Computed values

Calculations on a neutral vacant O site in O6SrTeZr in P312 (supercell size: 27 atoms, reference: pure elements) with DFT-PBEsol yield a defect formation energy of 3.02 eV.
Calculations on AgLa6Mg5 in Cmmm with DFT-PBEsol yield a ΔHf of -0.10 eV per atom.
With r²SCAN+SOC, we obtain for the (110) surface plane of IrNbTiV in F-43m (film 10.9 angstroms in thickness) a surface formation energy of 2.57 J/m².
With DFT-PBEsol, we obtain for the (110) surface of Ba2CaFeO6 in Fm-3m (8.7 Å film) a net spin moment of 0.40 μB per atom.
With DFT-HSE06, we obtain for SrRhAs in P213 a density of states within about 0.4 eV of the Fermi energy of 0.233 states/eV per atom.
With r²SCAN+SOC, we obtain for the (100) surface of Ca2Pt2In in C2/c (19.3 Å film) (remark: doubtful: it includes the strain energy of another functional's geometry) a surface formation energy of 1.12 J/m².
Calculations on the (110) surface of Mg5Rh4Pd in P4/mmm (6.6 Å film) with DFT-r2SCAN yield a calculated E_gap of 0.00 eV.
With DFT-PBEsol, we obtain for the (001) surface plane of AlGa5Mg6 in Immm (film 12.8 angstroms in thickness) a density of states within about 0.2 eV of the Fermi energy of 0.388 states/eV per atom.